At the r²SCAN level, a WMo2Cr(110) slab (F-43m) (4.3 Å film) (remark: doubtful) shows a ⟨d_NN⟩ of 2.548 Å, a z_max − z_min of the slab's atomic positions of 2.121 Å and a shortest interatomic contact of 2.534 Å.